Pr3Sn5 in Cmcm by linear response in r2SCAN → electron-phonon coupling λ in r2SCAN 1.14
rhombohedral Mg15Sr2Li2 (10-11) surface in R-3m, #166 by r2SCAN → surface energy 0.69 J/m2
AuSb in P63/mmc, (10-10) surface by r2SCAN+rVV10 → work function 4.52 eV
triclinic Pb2Fe13 in P-1, #2 by r2SCAN → largest atomic moment 2.91 μB, magnetisation 2.02 T, size of the spin polarisation at Fermi level 46 %, lead of parallel spins over the best other order 72 meV per magnetic atom
Pt2Sm2O7 pyrochlore by r2SCAN → formation energy -2.18 eV/atom
c-boron arsenide by HSE06 → calculated least direct gap 4.12 eV, density 5.24 g/cm³, energy above competing phases 14 meV/atom [measured: smallest direct gap 4.12 eV (298 K, ellipsometry), density 5.22 g/cm³ (zincblende, 300 K)]
BeZnGe2Sb4 in I-42m by HSE06 (remark: without scattering by electrons; metallic, and in good metals electrons carry most of the heat; the lattice part leaves out scattering by electrons, so may be too high) → lattice thermal conductivity along a at 300 K by the Boltzmann equation in HSE06 27.81 W/(m K), lattice thermal conductivity along b at 300 K by the Boltzmann equation in HSE06 27.81 W/(m K), lattice thermal conductivity along c at 300 K by the Boltzmann equation in HSE06 24.49 W/(m K), mean lattice thermal conductivity with one isotope of each element at 300 K by the Boltzmann equation in HSE06 27.74 W/(m K), lattice thermal conductivity in its best direction at 300 K by the Boltzmann equation in HSE06 27.81 W/(m K)
trigonal Ni2SrF6 in P-31m, #162 by r2SCAN+U → density 4.24 g/cm³, energy above competing phases 14 meV/atom
cubic LaNa3O3 in Pm-3m, #221 by r2SCAN → magnetic moment 0.00 μB/atom
tetragonal CdBi2O2Se2 in P-4m2, #115 by r2SCAN+rVV10 → calculated band gap 1.19 eV
tetragonal MgCu2SiSe4 in I-42m, #121 by r2SCAN → bulk modulus 67 GPa
tetragonal InPt2Pr2 (100) surface in P4/mbm, #127 by PBEsol → surface energy 1.18 J/m2